{"compound": "SrCa2PbO", "space_group": "P4/mmm", "method": "LAK", "formation energy per atom [eV/atom]": -1.63}
{"compound": "cubic boron nitride", "method": "PBEsol", "formation energy per atom [eV/atom]": -1.39, "experiment": "formation enthalpy = -266.1 kJ/mol (cubic (c-BN), 298 K)"}